Simulation summary

formula, space group, theory, remark, result
HgHfS₂ (mercury hafnium sulfide), R3m, r2SCAN+rVV10, -, magnitude of the Hf quadrupole coupling constant 209 MHz; highest Hf NQR frequency 44.7 MHz
Co₅Ni₆Pt intermetallic, Cmmm, DFT (r2SCAN), -, electric field gradient Vzz at Pt 2.95 ×10²¹ V/m²; η of the EFG at Pt 0.42
Ga₂HgTe₃Se, P1, r2SCAN+rVV10, -, electric field gradient Vzz at Hg 5.37 ×10²¹ V/m²; η of the EFG at Hg 0.99; magnitude of the Hg quadrupole coupling constant 50.2 MHz; highest Hg NQR frequency 29.0 MHz
VPtB (vanadium platinum boride), Cmcm, DFT (r2SCAN), -, electric field gradient Vzz at Pt -9.99 ×10²¹ V/m²; η of the EFG at Pt 0.05
Y₅Co₂O₁₂ (yttrium cobalt oxide), P1, r2SCAN+U, -, formation energy relative to the convex hull 22 meV atom⁻¹
Pnnm FeSe2(010) on I4/mmm Li2CN2(101), -, r2SCAN+rVV10 with HSE06 band edges, -, valence band offset of FeSe₂ with respect to Li₂CN₂ 1.30 eV; conduction band offset of FeSe₂ with respect to Li₂CN₂ -2.07 eV
CdI2-type HfS₂, -, r2SCAN with spin–orbit coupling, "The undoped crystal's own electrons and holes change the coefficient by 10 μV/K or more up to 10¹⁸ per cm³ at 900 K, and the second set's often at heavier doping and lower temperature too. Those values hang on the gap, and on giving electrons and holes the same relaxation time. r2SCAN usually makes a gap too narrow. HSE06 gives these bands a gap of 1.84 eV", "intrinsic Seebeck coefficient along the a axis at 600 K -815 μV K⁻¹; intrinsic Seebeck coefficient along the a axis at 900 K -503 μV K⁻¹; c-axis Seebeck coefficient αc (undoped, T = 600 K) 1026 μV K⁻¹"
paraelectric SbSI, Pnma, DFT (r2SCAN), -, elastic tensor component C13 6.0 GPa; elastic tensor component C33 19.0 GPa